First-principles data

amorphous InGaZnO4, O atom (bonded to 2 In, 1 Ga and 1 Zn; 3.42 Å from the defect) at an O vacancy (charge 0; the missing O was bonded to 2 Ga and 1 Zn; nearest metals Ga at 2.3 Å, Zn at 2.7 Å, Ga at 3.1 Å, Ga at 3.2 Å and Zn at 3.5 Å); r2SCAN (remark: not checked against measurements; a learned potential made the glass; includes a lasting rearrangement of the glass; with the core hole its sign may differ); O 1s BE shift (initial state only) vs. mean O BE of the defect-free film -0.08 eV; initial-state O 1s core-level shift (CLS) from the same atom's binding energy in the pristine structure -0.15 eV